DFT results

crystal  space group  functional  volume per atom [A^3/atom]
ScGaAlN$_3$  Cc  r²SCAN  11.9